{"formula": "chalcopyrite AgInS2", "sg": "I-42d", "case": "-1.5% uniaxial strain along [110], other dimensions held", "xc": "HSE", "computed smallest direct gap [eV]": 1.566, "hole mass (harmonic mean over directions) [m_e]": 0.436, "observed": "unstrained AgInS2 (chalcopyrite, I-42d): band gap = 1.87 eV (direct)"}
{"formula": "Y2S3", "sg": "Fddd", "case": "+2% biaxial strain in the (001) plane", "xc": "HSE12", "computed smallest direct gap [eV]": 3.146, "observed": "unstrained Y2S3 (monoclinic, P21/m): band gap = 2.58 eV"}
{"formula": "tetragonal Li2MgSiTe4", "sg": "I-4", "case": "in the unit cell of Li2MgGeTe4", "xc": "HSE", "computed smallest direct gap [eV]": 2.672}
{"formula": "triclinic Ag3CuS8Si2Zn2", "sg": "P1", "case": "ε_[010] = -1%, uniaxial", "xc": "WC", "computed smallest direct gap [eV]": 1.422}